Compound	Symmetry	Method	Result
SrAlSi	P-6m2	rev-vdW-DF2	magnetic moment 0.00 μB per atom
HfAsI	Pmmn	r²SCAN+D4	density 6.92 g/cm³; energy above competing phases 45 meV/atom
MgNiP2	P2_1/c	r2SCAN meta-GGA	density 3.60 g/cm³; cohesive energy 3.73 eV/atom
delafossite AgScO2	R-3m	r²SCAN+rVV10	change of the mean refractive index with pressure 3.73 10⁻³ per GPa; largest stress-optic coefficient 11.04 per TPa; largest acousto-optic figure of merit for longitudinal sound 2.62 10⁻¹⁵ s³/kg; largest Brillouin figure n⁷p²/ρv 191 10⁻⁹ m² s/kg